{"formula": "Ru7Si2O12", "sg": "C2/c", "xc": "rMS-RPBEl", "formation energy per atom [eV atom⁻¹]": -0.69}